First-principles data

Crystal & Space group & System & Method & Remark & Result \\
\hline
trigonal RhC$_{6}$N$_{6}$H$_{3}$ & P$\bar{3}$1m, #162 & biaxial ε$_{∥}$ = +1.2%, (0001) plane & DFT-HSE06 & - & volume 13.9 Å³ per atom \\
rhombohedral GaBPAs & R3m, #160 & biaxial ε$_{∥}$ = +2.4%, (0001) plane & BEEF-vdW & - & energy relative to the unstrained cell 12.61 meV/atom; mean in-plane stress, positive in tension 4.656 GPa \\
rhombohedral InGa$_{3}$BP$_{5}$ & R3m, #160 & - & DFT-HSE06 & - & formation energy -0.25 eV per atom \\
triclinic CF$_{5}$NS$_{2}$ & P$\bar{1}$, #2 & biaxial ε$_{∥}$ = +2%, (100) plane & DFT (LDA) & doubtful & hole mass (harmonic mean over directions) 7.267 m_e \\
orthorhombic Zr$_{2}$Ti$_{2}$Zn & Cmmm, #65 & - & SOGGA & - & formation energy -0.05 eV per atom \\
trigonal Ti$_{2}$ZrSe$_{5}$Te & P3m1, #156 & biaxial ε$_{∥}$ = -1.5%, (0001) plane & rev-vdW-DF2 & - & density of states within about 0.2 eV of the Fermi level 0.334 states/eV per atom; energy relative to the unstrained cell 3.813 meV/atom; mean in-plane stress, positive in tension -1.822 GPa \\
tetragonal ordered LaP$_{0.5}$As$_{0.5}$ & P4/mmm, #123 & - & DFT-r2SCAN & - & volume 28.8 Å³ per atom \\
tetragonal LuScNb$_{2}$Si$_{2}$ & P4mm, #99 & - & DFT-HSE06 & - & density of states within about 0.4 eV of the Fermi level 0.634 states/eV per atom \\
HfZr3SnO10 & R3m & - & DFT-r2SCAN & - & mean electron effective mass 2.17 electron masses \\
UV2 & Fd-3m & +4.5% uniaxial strain along [001] & MACE-MPA-0 (machine-learned potential) & - & lowest optical phonon at the zone centre (negative if imaginary) 12.70 cm⁻¹ \\
hexagonal WTa$_{3}$Te$_{8}$ & P$\bar{6}$m2, #187 & external pressure of 2 GPa & r²SCAN+rVV10 & - & change in volume -4.997 % \\
hexagonal CO$_{2}$ & P6$_{2}$22, #180 & - & DFT-PBEsol & doubtful & hole mass (harmonic mean over directions) 1.742 m_e \\
InGa4P2As3 & Imm2 & -1.5% biaxial strain in the (001) plane & DFT-PBEsol & - & mean electron effective mass 0.05 electron masses \\
tetragonal CrFe$_{2}$Ni$_{9}$ & P4/mmm, #123 & - & DFT-HSE06 & - & density of states within about 0.4 eV of the Fermi level 0.225 states/eV per atom; spin polarisation near the Fermi level 33.82 %; largest spin moment on one atom 3.487 μB \\
tetragonal Ag$_{3}$AsS$_{4}$ & I$\bar{4}$2m, #121 & - & PET-OMAD-S (machine-learned potential) & - & formation energy -0.07 eV per atom \\
rhombohedral InSc$_{2}$Al$_{4}$N$_{7}$ & R3m, #160 & biaxial ε$_{∥}$ = -2%, (0001) plane & DFT-r2SCAN & - & hole mass (harmonic mean over directions) 0.761 m_e; energy relative to the unstrained cell 12.22 meV/atom; mean in-plane stress, positive in tension -7.990 GPa \\
monoclinic GaB$_{4}$AsSb$_{4}$ & Cm, #8 & - & MACE-MPA-0 (machine-learned potential) & - & shear modulus (Hill average) 39.98 GPa; Young's modulus (Hill average) 104.8 GPa; Poisson's ratio (Hill average) 0.311; Vickers hardness (empirical estimate) 6.036 GPa; longitudinal speed of sound in a polycrystal 5.006 km/s; transverse speed of sound in a polycrystal 2.621 km/s \\
monoclinic ordered In$_{0.25}$Al$_{0.5}$Ga$_{0.25}$Sb$_{0.75}$As$_{0.25}$ & Pm, #6 & biaxial ε$_{∥}$ = +1%, (001) plane & SevenNet-l3i5 (machine-learned potential) & - & energy relative to the unstrained cell 1.369 meV/atom; mean in-plane stress, positive in tension 0.722 GPa \\
tetragonal Cs$_{2}$RhI$_{5}$ & P4/mmm, #123 & - & revTPSS & doubtful: it includes the strain energy of another functional's geometry & formation energy -0.99 eV per atom \\
trigonal MgP$_{2}$O$_{6}$ & P$\bar{3}$1m, #162 & - & DFT-PBEsol & - & formation energy -2.38 eV per atom \\
monoclinic Ge$_{6}$Se$_{5}$Te & C2/m, #12 & +0.5% [010] uniaxial strain & BEEF-vdW & - & energy relative to the unstrained cell 0.112 meV/atom; uniaxial stress, positive in tension 0.328 GPa \\
orthorhombic Cu$_{5}$Ni$_{3}$ & Cmmm, #65 & - & SevenNet-0 (machine-learned potential) & - & volume 11.4 Å³ per atom \\
TiPtGe2 & Pmc21 & -3% uniaxial strain along [010] & DFT-r2SCAN & - & density of states within about 0.2 eV of the Fermi level 0.495 states/eV per atom \\
orthorhombic ordered Cu$_{2}$Mg$_{0.5}$Hg$_{0.5}$SnSe$_{2}$Te$_{2}$ & Amm2, #38 & - & DFT-HSE06 & - & calculated band gap 0.38 eV \\